DFT results

| Compound | Space group | Theory | Computed maximum gap around the Fermi energy [eV] | Computed highest occupied to lowest unoccupied eigenvalue gap [eV] |
|---|---|---|---|---|
| BiSb<sub>5</sub>Se<sub>6</sub>Te<sub>3</sub> | No. 1 | HSE06+D3(BJ) | 0.799 | 0.799 |